compound; space group; functional; calculated max. energy gap near EF [eV]; calculated ε(lowest unoccupied) − ε(highest occupied) [eV]
monoclinic dicesium uranyl tetrachloride (Cs₂UO₂Cl₄); C2/m; PBEsol+U; 3.227; 3.227
AgVF6; R-3; RS-DDH; 2.638; 2.638